Computed values

Task: estimate the DFT-r2SCAN result for Ti4Mo2C3As3 (space group C2/c, No. 15).
Answer: mean Bader atomic volume of titanium 8.8 Å^3, mean Bader atomic volume of molybdenum 13.0 Å^3, mean Bader atomic volume of carbon 12.2 Å^3 and mean Bader atomic volume of arsenic 20.1 Å^3

Q: What does DFT-r2SCAN give for LaMg4Pd (space group Pmma)?
A: The mean Bader atomic volume of lanthanum is 29.8 Å^3, the mean Bader atomic volume of magnesium is 15.4 Å^3 and the mean Bader atomic volume of palladium is 51.1 Å^3.

Task: estimate the DFT-r2SCAN result for Pd3Ag6Au2 (space group P-1, No. 2).
Answer: mean Bader atomic volume of palladium 16.6 Å^3, mean Bader atomic volume of silver 15.9 Å^3 and mean Bader atomic volume of gold 18.5 Å^3

Task: estimate the DFT-r2SCAN result for RuIn4 (space group Im-3m).
Answer: mean Bader atomic volume of ruthenium 20.3 Å^3 and mean Bader atomic volume of indium 24.9 Å^3

Q: What does r2SCAN+rVV10 give for BaCdSb2 (space group I4/mmm, No. 139)?
A: The mean Bader atomic volume of barium is 28.4 Å^3, the mean Bader atomic volume of cadmium is 22.1 Å^3 and the mean Bader atomic volume of antimony is 38.3 Å^3.

Q: What does r2SCAN+U give for copper(II) hexafluorotitanate (CuTiF6) (space group C2/c, No. 15)?
A: The mean Bader atomic volume of copper is 8.8 Å^3, the mean Bader atomic volume of titanium is 6.5 Å^3 and the mean Bader atomic volume of fluorine is 13.6 Å^3.

Task: estimate the r2SCAN+U+rVV10 result for MnMo2Cl10 (space group P-1, No. 2).
Answer: mean Bader atomic volume of manganese 10.4 Å^3, mean Bader atomic volume of molybdenum 12.8 Å^3 and mean Bader atomic volume of chlorine 28.3 Å^3

Task: estimate the r2SCAN+rVV10 result for KZnSb (space group P-6m2, No. 187).
Answer: mean Bader atomic volume of potassium 23.1 Å^3, mean Bader atomic volume of zinc 23.7 Å^3 and mean Bader atomic volume of antimony 45.5 Å^3

Task: estimate the DFT-r2SCAN result for CeLuCu2O2Te2 (space group P4mm).
Answer: mean Bader atomic volume of cerium 18.7 Å^3, mean Bader atomic volume of lutetium 13.9 Å^3, mean Bader atomic volume of copper 14.2 Å^3, mean Bader atomic volume of oxygen 12.9 Å^3 and mean Bader atomic volume of tellurium 32.4 Å^3

Q: What does r2SCAN+rVV10 give for HfGeTe4 (space group Cmc21)?
A: The mean Bader atomic volume of hafnium is 14.6 Å^3, the mean Bader atomic volume of germanium is 19.7 Å^3 and the mean Bader atomic volume of tellurium is 35.9 Å^3.

Q: What does r2SCAN+rVV10 give for Sr3AlP3 (space group Cmce, No. 64)?
A: The mean Bader atomic volume of strontium is 20.3 Å^3, the mean Bader atomic volume of aluminum is 6.2 Å^3 and the mean Bader atomic volume of phosphorus is 39.5 Å^3.

Task: estimate the DFT-r2SCAN result for InCr3Se3 (space group P63/m, No. 176).
Answer: mean Bader atomic volume of indium 27.9 Å^3, mean Bader atomic volume of chromium 13.2 Å^3 and mean Bader atomic volume of selenium 29.4 Å^3